Computed values

We ran DFT-PBEsol on the (1 1 0) face of NiPt2Co [P4/mmm, tetragonal] (d_slab = 3.8 Å) and found that its spin polarization near the Fermi level is -60.04 % and its largest atomic spin magnetic moment is 2.019 μB.

We ran DFT-PBEsol on Mg2YIn3 [Cmmm] and found that its formation enthalpy is -0.3 eV/atom.

When a tungsten substitutional on tantalum (W_Ta) in Ir3TaLa2Si4 [P-4m2, tetragonal] (1 out of 4) is calculated with DFT (r2SCAN), the unit-cell parameter a is 4.180 angstrom, the unit-cell parameter c is 10.43 angstrom, the average distance from the impurity site to the 4 nearest atoms is 2.506 angstrom and the relative change in volume per atom is -0.396 %.

We ran DFT (r2SCAN) on the (1 1 0) face of In3AuTi4 [P4/mmm, tetragonal] (d_slab = 10.4 Å) and found that its surface energy γ is 1.4 J/m^2.

We ran DFT (r2SCAN) on a copper substitutional on manganese (Cu_Mn) in L21 GaIr2Mn (1 out of 8) and found that its ΔE_sub is 1.3 eV.

When Sc6IrAs2 [P-62m] is calculated with PET-MAD-S 1.6 (machine-learned potential), the lowest zone-centre optic mode frequency (negative when imaginary) is 61.59 cm^-1.

We ran OFR2 on Ta6SbAs8P3 [Cm, monoclinic] (widely separated impurity pair) and found that its DOS within ~0.4 eV of E_F is 0.149 states/eV per atom.

When the neutral tellurium vacancy (V_Te) in Pt2Se3Te [P2/m, monoclinic] (24-atom host supercell, chemical potentials taken from the elemental phases) is calculated with optB86b-vdW (remark: doubtful: it includes the strain energy of another functional's geometry), the formation enthalpy is 1.8 eV.

When Sn6AsP2Se6 [C2/m] is calculated with OFR2 (remark: doubtful: it includes the strain energy of another functional's geometry), the formation enthalpy is -0.3 eV/atom.

We ran DFT (r2SCAN) on the (100) surface of TaNi2Al5 [I4/mmm] (5.9 Å film) and found that its DOS within ~0.2 eV of E_F is 0.391 states/eV per atom.

As measured, BaY2O4 (orthorhombic, Pnma) has a Young's modulus of 108 GPa. When barium yttrium oxide [Fd-3m, cubic] is calculated with WC, the shear modulus (VRH average) is 31.62 GPa, the E_VRH is 86.71 GPa, the elastic modulus C11 is 134.0 GPa, the elastic modulus C12 is 101.1 GPa, the elastic modulus C44 is 48.90 GPa and the ν_H is 0.371.

When a neutral Cl vacancy in tetragonal YOCl [P4/nmm] (24-atom cell) is calculated with DFT-PBEsol, the net spin magnetization integrated over the cell is 1 μB and the largest atomic spin magnetic moment is 0.068 μB.

When In8La2Sr3Ba3 [I4/mmm, tetragonal] is calculated with DFT-PBEsol (remark: doubtful: the cell and its end members may not have kept one structure), the ΔE_mix vs. P4/mmm Sr3LaIn4 and P4/mmm Ba3LaIn4 is 0.606 meV/atom.

We ran DFT (r2SCAN) on AuPtMg2Ba [I4mm, tetragonal] and found that its DOS within ~0.4 eV of E_F is 0.395 states/eV per atom.

When YInSe3 [P21/m] is calculated with DFT-PBEsol, the formation enthalpy is -1.2 eV/atom.

When the neutral calcium vacancy (V_Ca) in a sheet of CaO4Cl2 (28-site supercell) is calculated with DFT (r2SCAN), the vacuum work function is 4.8 eV.

We ran r2SCAN+D3(BJ)-ATM on the (010) surface of In2PAs [Cm] (4.2 Å film) and found that its theoretical direct band gap is 2.052 eV.

We ran DFT (r2SCAN) on a germanium substitutional on silicon (Ge_Si) in wurtz-stannite HgCu2SiSe4 (1 out of 4) and found that its ΔE_sub is 0.5 eV.

We ran DFT (r2SCAN) on an arsenic substitutional on sulfur (As_S) (site 5 of 5) in Zn5Mg3S5Te3 [P3m1, trigonal] (1 out of 15) and found that its ΔE_sub is 2.1 eV.

When Al2InAs3 [Cm, monoclinic] is calculated with r2SCAN-L, the hole effective mass (harmonic mean over directions) is 0.228 m_e.

We ran DFT (LDA) on AgInTe2 [I-42d] and found that its shear modulus (VRH average) is 15.04 GPa, its E_VRH is 41.18 GPa, its elastic modulus C11 is 64.67 GPa, its elastic modulus C12 is 47.39 GPa, its elastic modulus C13 is 46.20 GPa and its elastic modulus C33 is 64.45 GPa.

We ran hybrid DFT (HSE06) on Cu2Pt3W [P4/mmm, tetragonal] and found that its theoretical band gap E_g is 0.0 eV.

When the neutral rubidium vacancy (V_Rb) (site 3 of 3) in Au2KRb3Sb2 [Pm, monoclinic] (32-site supercell) is calculated with r2SCAN+D3(BJ), the net spin magnetization integrated over the cell is 1 μB and the largest atomic spin magnetic moment is 0.072 μB.

We ran DFT (r2SCAN) on the (1 0 0) face of Tl2CaI4 [C2/m, monoclinic] (d_slab = 13.0 Å) (remark: doubtful: it includes the strain energy of another functional's geometry) and found that its surface energy γ is 0.1 J/m^2.